Formula	Case	Method	Remark	Result
a-SiO2 surface at a coverage of 4.1 OH/nm²	band of the bend of OH bonded to Si (mixed with the Si-O stretch of OH bonded to Si; motion of the slab's own bonds; the 4th highest in wavenumber of 4 such; 3 modes per cell), 1.5 nm² per periodic cell	PBEsol	not checked against measurements; one small patch, and a learned potential made the glass; less sure, as it couples to atoms that were held; rough, from few k-points	infrared intensity per cell, sum of the two in-plane polarizations 750 km/mol
H-terminated Si(110) (apart from the reaction site)	band of the antisymmetric Si-H stretch of SiH2 bonded to C and Si (one mode per cell) at the reacting site before the step SiH2CH3* → SiH* + CH4(g) (at two bonded surface atoms (Si-SiH2CH3 and Si-H)), 1.3 nm² per periodic cell	rev-vdW-DF2	not checked against measurements	absolute IR intensity A per cell (E-field perpendicular to the surface) 0.0 km/mol